DFT results

According to r²SCAN, CsNa2Cu3As2 (R-3m) has an electric field gradient (EFG) Vzz at cesium nuclei of -4.91 ×10²¹ V/m², an asymmetry parameter η of the Cs EFG tensor of 0.00, an absolute value of the nuclear quadrupole coupling constant of cesium of 0.407 MHz, a frequency of the uppermost Cs NQR line of 0.087 MHz, an electric field gradient (EFG) Vzz at sodium nuclei of 1.71 ×10²¹ V/m² and an asymmetry parameter η of the Na EFG tensor of 0.00.
According to r²SCAN, GdBaB12 (#123) has an electric field gradient (EFG) Vzz at gadolinium nuclei of 0.54 ×10²¹ V/m², an asymmetry parameter η of the Gd EFG tensor of 0.99, an absolute value of the nuclear quadrupole coupling constant of gadolinium of 16.4 MHz and a frequency of the uppermost Gd NQR line of 9.46 MHz.